Calculated properties

NiP4 (C2/m) was studied in r2SCAN, where its distance between nearest phosphorus atoms equals 2.20 Å and its first-neighbor distance r(Ni–P) equals 2.24 Å.